r2SCAN-D4/SMD//B3LYP-D4 run on aqueous-phase Si–Cl hydrolysis of SiCl₂(OH)-Cl by H2O, model with 3 extra explicit waters, reacting associatively in pure water (remark: this method missed its lab check) finished: complexation free energy at 25 °C (reactant complex minus separated reactants) = 2.6 kJ mol⁻¹, activation free energy from the separated reactants to the first transition state (Si–O bond formation) at 25 °C = 34.9 kJ mol⁻¹, ΔG(INT1, adduct) at 25 °C relative to separated reactants = 14.6 kJ mol⁻¹, relative free energy at 25 °C of the adduct formed as the second intermediate, with the sum of the isolated reactants set to zero = 0.0 kJ mol⁻¹, G(TS3, Si-Cl breaking) − ΣG(isolated reactants) at 25 °C = 1.5 kJ mol⁻¹, Gibbs energy ΔG of the post-reactive complex relative to the reactants at infinite separation (25 °C) = -48.4 kJ mol⁻¹
r2SCAN-D4/SMD//B3LYP-D4 run on Si–O bond cleavage in Si(OH)₂F-OSiH₃ (SiO₂ cluster model) by HF with acetic acid in aqueous solution, microsolvated by 3 additional H2O, c(preassociated etchant) = 1 mol/L, associative path (remark: this method missed its lab check) finished: complexation free energy at 25 °C (reactant complex minus separated reactants) = 10.9 kJ mol⁻¹, activation free energy from the separated reactants to the first transition state (Si–F bond formation) at 25 °C = 32.3 kJ mol⁻¹, ΔG(INT1, adduct) at 25 °C relative to separated reactants = 8.6 kJ mol⁻¹, ΔG of TS2 vs. separated reactants (H transfer, 25 °C) = 21.2 kJ mol⁻¹, relative free energy at 25 °C of the adduct formed as the second intermediate, with the sum of the isolated reactants set to zero = 25.8 kJ mol⁻¹, G(TS3, Si-O breaking) − ΣG(isolated reactants) at 25 °C = 29.3 kJ mol⁻¹